Calculated properties

Calculations on a C atom (in C3H7AlO; bonded to H, O and 2 C) of the adsorbed product of the step O-H* + O-AlMe(OiPr)* → (O)2Al(OiPr)* + CH4 (earlier: AlMe2(OiPr) monomer binds at O-H and loses Me as CH4) on hydroxylated α-Al2O3(0001) termination with 15.3 μ-OH/nm² (at a coverage of 0.73/nm²) with HSE06 ΔSCF on r2SCAN+rVV10 geometries (remark: not checked against measurements; the product may have lower forms) yield a core-level C 1s binding-energy shift (relative to C bonded to H, O and 2 C in gaseous AlMe2(OiPr)) of -1.68 eV.
Calculations on a C atom (bonded to 2 H, C and Ru, and to W of the surface) of intact adsorbed RuCpEt(CO)2 on bare W(110) slab (at a coverage of 0.88/nm²) with PBEsol ΔSCF on r2SCAN+rVV10 geometries (remark: not checked against measurements) yield a core-level C 1s binding-energy shift (relative to C bonded to 2 H, C and Ru in gaseous RuCpEt(CO)2, after adding the adsorbate-free surface's work function) of -0.50 eV.
With HSE06 ΔSCF on r2SCAN+rVV10 geometries, we obtain for a C atom (in C2H6N; bonded to 3 H and N; one of 2 alike) of reacted SiMe3(NMe2) (split into C3H9Si (on O) and C3H9N (with CH3 from the slab, with no bond to the surface)) on α-cristobalite SiO2(101) surface with 4.9 OCH3 groups per nm² (at a coverage of 0.61/nm²) (remark: not checked against measurements; other products may be lower) a core-level C 1s binding-energy shift (relative to C bonded to 3 H and N in gaseous SiMe3(NMe2)) of -1.01 eV.
With RPBE ΔSCF on r2SCAN+rVV10 geometries, we obtain for a C atom (in C7H9; bonded to H and 2 C, and to Ru of the surface; C-C 1.43 to 1.45 Å, C-surface Ru 2.23 Å; one of 3 alike) of the adsorbed product of the step Ru(EtCp)2 → Ru(EtCp)* + EtCp* on Ru(0001), with a quarter layer of O in hcp hollows (2×2) (coverage 0.99 per nm²) (remark: not checked against measurements; the product may have lower forms) a core-level C 1s binding-energy shift (relative to C bonded to H, 2 C and Ru in gaseous Ru(EtCp)2, the lower in binding energy of 2 such, after adding the adsorbate-free surface's work function) of -0.56 eV.
With PBEsol ΔSCF on r2SCAN+rVV10 geometries, we obtain for a C atom (in C2H6FSi; bonded to 3 H and Si, and to Mo of the surface) of reacted SiMe3F (split into C2H6FSi (on Mo) and CH3 (on Mo)) on bare Mo(110) slab (at a coverage of 0.89/nm²) (remark: not checked against measurements; other products may be lower) a core-level C 1s binding-energy shift (relative to C bonded to 3 H and Si in gaseous SiMe3F, after adding the adsorbate-free surface's work function) of -1.41 eV.
Calculations on a C atom (bonded to 3 H and C; one of 4 alike) of intact adsorbed SiH3(NiPr2) on clean (110) surface of RuAl (at a coverage of 1.00/nm²) with r2SCAN ΔSCF on r2SCAN+rVV10 geometries (remark: not checked against measurements; at best metastable, as a reacted form is lower; the hole is probably overscreened in this small cell) yield a core-level C 1s binding-energy shift (relative to C bonded to 3 H and C in gaseous SiH3(NiPr2), after adding the adsorbate-free surface's work function) of -0.69 eV.
Calculations on a C atom (in C4H10Al; bonded to 2 H, C and Al; one of 2 alike) of the adsorbed product of the step O-H* + AlEt3 → O-AlEt2* + C2H6 on hydroxylated (001) surface of monoclinic ZrO2 with 7.5 bridging OH groups per nm² (at a coverage of 0.93/nm²) with r2SCAN ΔSCF on r2SCAN+rVV10 geometries (remark: not checked against measurements; the product may have lower forms) yield a core-level C 1s binding-energy shift (relative to C bonded to 2 H, C and Al in gaseous AlEt3) of -1.36 eV, an initial-state part of the C 1s shift (relative to C bonded to 2 H, C and Al in gaseous AlEt3) of -0.42 eV and a final-state (screening) part of the C 1s shift (relative to C bonded to 2 H, C and Al in gaseous AlEt3) of -0.94 eV.
Calculations on a C atom (bonded to 3 H and N) of intact adsorbed HNEtMe on bare TiN(100) (coverage 0.86 per nm²) with PBEsol ΔSCF on r2SCAN+rVV10 geometries (remark: not checked against measurements; the hole is probably overscreened in this small cell) yield a core-level C 1s binding-energy shift (relative to C bonded to 3 H and N in gaseous HNEtMe, after adding the adsorbate-free surface's work function) of -1.47 eV.
Calculations on a C atom (bonded to H and 2 C, and to Zn of the surface) of intact adsorbed acetylacetone (enol) on hydroxylated wurtzite ZnO(0001), with 5.6 bridging OH per nm² (coverage 0.92 per nm²) with HSE06 ΔSCF on r2SCAN+rVV10 geometries (remark: not checked against measurements; the slab has an unscreened polarization field; at best metastable, as a reacted form is lower; a bond of the surface opens) yield a core-level C 1s binding-energy shift (relative to C bonded to H and 2 C in gaseous Hacac) of -2.90 eV.
Calculations on a C atom (bonded to 3 H and N; one of 8 alike) of intact adsorbed Hf(NMe2)4 on hydroxylated m-HfO2(-111) surface with terminal OH, bridging OH and H2O coverages of 2.3, 2.3 and 2.3 nm⁻² (at a coverage of 0.76/nm²) with PBEsol ΔSCF on r2SCAN+rVV10 geometries (remark: not checked against measurements; at best metastable, as a reacted form is lower; a bond of the surface opens) yield a core-level C 1s binding-energy shift (relative to C bonded to 3 H and N in gaseous Hf(NMe2)4, a mean over 8 such atoms) of -0.89 eV.
With HSE06 ΔSCF on r2SCAN+rVV10 geometries, we obtain for a C atom (bonded to 3 H and N; one of 8 alike) of intact adsorbed Zr(NMe2)4 on Si(100)-2×1 surface saturated with H–Si–Si–NH2 dimers, all oriented the same way within a row (at a coverage of 0.85/nm²) (remark: not checked against measurements) a core-level C 1s binding-energy shift (relative to C bonded to 3 H and N in gaseous Zr(NMe2)4, a mean over 8 such atoms) of -1.21 eV.
With r2SCAN ΔSCF on r2SCAN+rVV10 geometries, we obtain for a C atom (bonded to N and 3 C; one of 2 alike) of intact adsorbed W(NtBu)2(NMe2)2 on bare Ir(111) (coverage 0.63 per nm²) (remark: not checked against measurements; a charge-transfer final state, so the main line may lie higher) a core-level C 1s binding-energy shift (relative to C bonded to N and 3 C in gaseous W(NtBu)2(NMe2)2, after adding the adsorbate-free surface's work function) of 0.67 eV and a final-state (screening) part of the C 1s shift (relative to C bonded to N and 3 C in gaseous W(NtBu)2(NMe2)2, after adding the adsorbate-free surface's work function) of -1.32 eV.
Calculations on a C atom (bonded to 3 Si at 1.87 to 2.00 Å and 1 P at 1.90 Å; bonded to the added P; 1.3 Å into the 4H-SiC from the interface at the Si face (0001) of 4H-SiC) at a Si dangling bond (backed by three C) with P in place of the Si (charge 0; 0.5 Å into the 4H-SiC from the interface at the Si face (0001) of 4H-SiC) in a stack of SiO2/4H-SiC (polar faces, model 3) with r2SCAN ΔSCF on HSE06 geometries (remark: atoms' shifts narrowly missed their lab check; one small model of the interface) yield a core-level C 1s binding-energy shift (relative to the mean line inside the 4H-SiC without the defect) of 0.49 eV.
Calculations on a C atom (bonded to N and 3 C; C-N 1.50 Å, C-C 1.53 Å) of intact adsorbed W(NtBu)2(NMe2)2 on clean (0001) surface of β-Si3N4 (at a coverage of 0.67/nm²) with r2SCAN ΔSCF on r2SCAN+rVV10 geometries (remark: not checked against measurements; the surface is metastable, as it has a lower form; partly dissociated, with a bond stretched by over 18%) yield a core-level C 1s binding-energy shift (relative to C bonded to N and 3 C in gaseous W(NtBu)2(NMe2)2) of 0.46 eV, an initial-state part of the C 1s shift (relative to C bonded to N and 3 C in gaseous W(NtBu)2(NMe2)2) of 1.44 eV and a final-state (screening) part of the C 1s shift (relative to C bonded to N and 3 C in gaseous W(NtBu)2(NMe2)2) of -0.98 eV.
With PBEsol ΔSCF on r2SCAN+rVV10 geometries, we obtain for a C atom (bonded to H and 2 C; one of 3 alike) of intact adsorbed benzaldehyde on bare Cu(111) slab (at a coverage of 1.14/nm²) (remark: not checked against measurements) a core-level C 1s binding-energy shift (relative to C bonded to H and 2 C in gaseous benzaldehyde, a mean over 3 such atoms, after adding the adsorbate-free surface's work function) of -1.50 eV.
Calculations on a C atom (in C6H14O2Ti; bonded to H, O and 2 C; one of 2 alike) of the adsorbed product of the step O-H* + O-Ti(OiPr)3* → (O)2Ti(OiPr)2* + iPrOH (earlier: Ti(OiPr)4 binds at O-H and loses OiPr as iPrOH) on am-InGaZnO4 with a surface OH concentration of 6.9 per nm² (at a coverage of 0.86/nm²) with HSE06 ΔSCF on r2SCAN+rVV10 geometries (remark: not checked against measurements; one small patch, and a learned potential made the glass; the surface is metastable, as it has a lower form; the product may have lower forms) yield a core-level C 1s binding-energy shift (relative to C bonded to H, O and 2 C in gaseous Ti(OiPr)4) of -0.44 eV.
Calculations on a fluorine–carbon defect pair (F(i)–C(i)) in 4H-SiC (4H polytype, charge -3, atom: C with 1 C at 1.49 Å and 4 Si at 1.71 to 2.18 Å, part of the defect) with r2SCAN ΔSCF (remark: such values missed their lab check) yield a core-level C 1s binding-energy shift (relative to the mean over C's sites in the perfect crystal) of -3.07 eV, an initial-state part of the C 1s shift (relative to the mean over C's sites in the perfect crystal) of -2.82 eV and a final-state (screening) part of the C 1s shift (relative to the mean over C's sites in the perfect crystal) of -0.25 eV.
Calculations on a C atom (bonded to H, O and 2 C) of intact adsorbed iPrOH on bare Pt(111) slab (at a coverage of 0.94/nm²) with r2SCAN ΔSCF on r2SCAN+rVV10 geometries (remark: not checked against measurements) yield a core-level C 1s binding-energy shift (relative to C bonded to H, O and 2 C in gaseous iPrOH, after adding the adsorbate-free surface's work function) of -0.77 eV, an initial-state part of the C 1s shift (relative to C bonded to H, O and 2 C in gaseous iPrOH, after adding the adsorbate-free surface's work function) of 1.59 eV and a final-state (screening) part of the C 1s shift (relative to C bonded to H, O and 2 C in gaseous iPrOH, after adding the adsorbate-free surface's work function) of -2.36 eV.
Calculations on a C atom (in C2H6N; bonded to 3 H and N; one of 2 alike) of the adsorbed product of the step Ti(NMe2)4 → Ti(NMe2)3* + NMe2* on bare Ta(110) slab (at a coverage of 0.81/nm²) with PBEsol ΔSCF on r2SCAN+rVV10 geometries (remark: not checked against measurements; the product may have lower forms) yield a core-level C 1s binding-energy shift (relative to C bonded to 3 H and N in gaseous Ti(NMe2)4, a mean over 8 such atoms, after adding the adsorbate-free surface's work function) of -0.53 eV.
With HSE06 ΔSCF on r2SCAN+rVV10 geometries, we obtain for a C atom (in C7H18NSi, which has no bond to the surface; bonded to 3 H and Si; C-Si 1.85 Å; one of 2 alike) of reacted trimethyl(pyrrolidino)silane (turned into C7H18NSi (with H from the slab, with no bond to the surface)) on hydroxylated anatase TiO2(001) surface (4.7 terminal OH/nm²) (at a coverage of 0.78/nm²) (remark: not checked against measurements; the real surface's full reconstruction is left out; other products may be lower) a core-level C 1s binding-energy shift (relative to C bonded to 3 H and Si in gaseous SiMe3(NC4H8)) of 0.82 eV.
Calculations on a C atom (bonded to 3 H and N; one of 4 alike) of intact adsorbed SiMe2(NMe2)2 on C-type (bixbyite) In2O3(111) without adsorbates (at a coverage of 0.56/nm²) with r2SCAN ΔSCF on r2SCAN+rVV10 geometries (remark: not checked against measurements) yield a core-level C 1s binding-energy shift (relative to C bonded to 3 H and N in gaseous SiMe2(NMe2)2) of 0.50 eV, an initial-state part of the C 1s shift (relative to C bonded to 3 H and N in gaseous SiMe2(NMe2)2) of 1.84 eV and a final-state (screening) part of the C 1s shift (relative to C bonded to 3 H and N in gaseous SiMe2(NMe2)2) of -1.34 eV.
Calculations on a C atom (in a molecule with no bond to the surface; bonded to H, 2 C and Ru; one of 8 alike) of intact adsorbed Ru(EtCp)2 on clean (110) surface of NiAl (at a coverage of 1.08/nm²) with r2SCAN ΔSCF on r2SCAN+rVV10 geometries (remark: not checked against measurements; the hole is probably overscreened in this small cell) yield a core-level C 1s binding-energy shift (relative to C bonded to H, 2 C and Ru in gaseous Ru(EtCp)2, a mean over 8 such atoms, after adding the adsorbate-free surface's work function) of -0.79 eV and a final-state (screening) part of the C 1s shift (relative to C bonded to H, 2 C and Ru in gaseous Ru(EtCp)2, a mean over 8 such atoms, after adding the adsorbate-free surface's work function) of -1.35 eV.